Compound	Symmetry	Method	Wavenumber of the lowest-lying optical phonon at the Brillouin zone centre (negative if imaginary) [cm^-1]
ZrMoSiGe	P4/mmm	PET-OMAD-S (machine-learned potential)	42.01